Calculated properties

Pd(111) (Fm3̄m) on top of ScAlO₃(110) (Pnma), fit 3 by r²SCAN+rVV10 (remark: this method failed a lab check: work of separation) => work of separation 1.20 J/m²
In(101)–Sn-ended 211 MAX-structured Zr₂SnC(0001) interface by r²SCAN+rVV10 => work of separation 1.42 J/m², work of adhesion (at most twice the metal's surface energy) 1.03 J/m², contact angle 0 degrees, spacing 2.94 Å
WP₂(021) (Cmc2₁) on top of Ag(111) (Fm3̄m) by r²SCAN+rVV10 => work of separation 1.63 J/m², shortest distance across 2.41 Å, contact potential 0.906 eV
Ca₃BN₃(100) (P4/mmm) on top of TiO₂(110) (P4₂/mnm) by r²SCAN+rVV10 => work of separation 2.02 J/m², shortest distance across 1.73 Å, interface dipole -3.15 eV
Cr₃C₂(100) (Pnma) on top of Sr₃SnO(100) (Pm3̄m) by r²SCAN+rVV10 => work of separation 1.96 J/m², shortest distance across 2.61 Å, contact potential 0.708 eV
Hf₅Si₃(0001) (P6₃/mcm) on top of W(110) (Im3̄m), fit 3 by r²SCAN+rVV10 => work of separation 4.55 J/m², shortest distance across 2.46 Å, contact potential -0.765 eV
OsAl₂(001) (I4/mmm) on top of Ba₂HfS₄(001) (I4/mmm) by r²SCAN+rVV10 => work of separation 0.963 J/m², shortest distance across 2.39 Å, interface dipole 0.318 eV
Pt(100) (Fm3̄m) on top of Pd(100) (Fm3̄m), fit 4 by r²SCAN+rVV10 => work of separation 3.85 J/m², shortest distance across 2.53 Å, contact potential 0.652 eV